r2SCAN+rVV10 run on MoPt3Se2Te6 [#156] finished: V/N = 24.7 Å³ per atom
r2SCAN meta-GGA run on chalcopyrite MgGeP2 finished: a = 5.757 Å, unit-cell parameter c = 10.62 Å, D_calc = 2.999 g/cm³, ⟨dNN⟩ = 2.383 Å, average distance from P to its 4 nearest neighbors = 2.434 Å; vs measured: MgGeP2 (sphalerite, F-43m): density = 2.92 g/cm³ (298 K, X-ray)
AM05 run on SnHgAg2S3Se [#8] finished: formation energy = -0.20 eV per atom
r2SCAN meta-GGA run on Al4GaIr5 [#123] finished: D_calc = 14.02 g/cm³, ⟨dNN⟩ = 2.596 Å, a = 3.003 Å, unit-cell parameter c = 14.96 Å, ⟨dNN⟩ (Ga site, 14-fold coordination) = 2.779 Å
HSE06 hybrid DFT run on Rb4SSe [#123] finished: calculated energy band gap = 2.79 eV
PBE0 run on InN [F-43m] finished: calculated energy band gap = 1.14 eV; vs measured: band gap = 0.61 eV (zincblende, direct)
HISS run on GaScMgO4 [#74] finished: calculated energy band gap = 5.81 eV
HISS run on Mo2Ta [#129] finished: DOS near EF (about ±0.2 eV) = 0.333 states/eV per atom
DFT (PBEsol) run on SrCaZn2Cl8 [I-4], +5.4% shear strain between [001] and [110] (remark: without LO-TO splitting) finished: maximum zone-center phonon frequency (no LO-TO splitting) = 292 cm-1
r2SCAN meta-GGA run on HfScN2 [#166] finished: DOS near EF (about ±0.2 eV) = 0.222 states/eV per atom, mean magnitude of the group velocity on the Fermi surface = 8.804 10⁵ m/s, orientationally averaged unscreened plasma frequency = 6.772 eV, unscreened plasma energy in the basal plane = 6.752 eV, c-axis Drude plasma frequency = 6.812 eV, mean ρ0 × λ over crystal directions = 10.44 10⁻¹⁶ Ω m²
HSE06 hybrid DFT run on RhZrSb [#216] finished: calculated Eg^dir = 2.535 eV
PET-OMat-S (machine-learned potential) run on Al3N2P [Imm2] finished: isotropic shear modulus μ (Hill approximation) = 82.72 GPa, polycrystalline Young's modulus (Hill) = 206.7 GPa, polycrystalline Poisson's ratio ν (Hill average) = 0.249, Vickers hardness HV from an empirical formula = 12.49 GPa, isotropic aggregate VP = 9.234 km s⁻¹, speed of sound (shear waves, polycrystal) = 5.337 km s⁻¹